First-principles data

| Compound | Space group | Theory | net magnetic moment μ [μB/atom] |
|---|---|---|---|
| CuCeCl6 | #13 | r2SCAN+U | 0.00 |